Formula  Symmetry  Case  expt.  Functional  Remark  Result
AlSb  F-43m, #216  on the lattice of GaSb  unstrained AlSb (F-43m): band gap 1.65 eV (300 K)  DFT (PBE)  -  calculated electronic band gap 1.24 eV
ZrSnS2Se2  Pm  -  -  rev-vdW-DF2  -  density of states N(E) averaged over approximately EF ± 0.2 eV 0.175 states/eV per atom
GaInSeTe  Fmmm, #69  -  -  SevenNet-0 (machine-learned potential)  -  mean atomic volume 29.5 A^3/atom
Ta2W2GeSi7  Pm, #6  -  -  DFT (LDA)  doubtful: it includes the strain energy of another functional's geometry  E_f -0.41 eV per atom
ordered Ta0.5Nb0.5C  Pmm2, #25  on the lattice of TaNbN2  -  DFT (PBE)  -  mean nearest-neighbour distance 2.234 Å; average of the 6 shortest interatomic distances from the C site 2.237 Å
Rb2Ag2SiGeO6  C2  -  -  DFT (PBEsol)  without LO-TO splitting  top zone-centre optical mode 993 1/cm
cubic GeSe  -  at 4 GPa  GeSe (Pnma) at ambient pressure: density 5.6 g/cm³; GeSe (high-temperature cubic B1, Fm-3m) at ambient pressure: a = 5.73 Å  DFT (PBEsol)  -  a 5.456 Å; density ρ 6.200 g/cm3; mean nearest-neighbour distance 2.728 Å; min. Ge–1NN distance 2.728 Å; longest Ge bond length in the first coordination shell 2.728 Å; (V − V0)/V0 -5.161 %
HfMoN2  P-6m2  -  -  PET-MAD-S 1.6 (machine-learned potential)  -  E_f -1.02 eV per atom
ordered InAs0.75Sb0.25  Cm, #8  +1.6% uniaxial strain along [100]  -  DFT (PBEsol)  -  mean atomic volume 30.0 A^3/atom
GaNaSeTe  R3m, #160  on the lattice of InGaSeTe  -  r²SCAN+D3(BJ)  -  mean nearest-neighbour distance 2.739 Å; average of the 4 shortest interatomic distances from the Na site 2.936 Å
ilmenite-type TiMnO3  -  -4.5% biaxial strain in the (0001) plane, other dimensions held  unstrained TiMnO3 (I, R-3): ordered moment 4.55 μB (for Mn, neutron diffraction)  AM05  -  max. atomic spin moment ms 4.028 Bohr magnetons
spinel Si3N4  -  -2.4% biaxial strain in the (001) plane  Si3N4 (amorphous): electron mass 0.5 m_e (film, approximate value)  DFT (PBEsol)  -  electron band mass 0.38 m_0
Pb2Pt  P31m, #157  -  -  optB86b-vdW  -  density of states N(E) averaged over approximately EF ± 0.4 eV 0.524 states/eV per atom
ZrSSe  P2/m, #10  -  -  PBE+D3(BJ)  -  mean atomic volume 23.1 A^3/atom
TiCaN2  P-6m2, #187  on the lattice of SrTiN2  -  DFT (r2SCAN)  doubtful: so small a gap may close between the k-points  calculated electronic band gap 0.09 eV
Cu3Cl2Br  I4/mmm, #139  -  -  DFT (PBEsol)  without LO-TO splitting  top zone-centre optical mode 211 1/cm